First-principles data

r²SCAN+rVV10 run on S-adsorbed ZrN(100) (θ = 4.8 S/nm², initially adsorbate-free surface), 0.84 nm² cell (remark: a rebuilt layer, which a real surface needn't reach; from a provisional projection) finished: mean S-Zr ICOHP (added S bonded to 2 Zr) = -4.55 eV, mean S-Zr bond order ICOBI (added S bonded to 2 Zr) = 0.95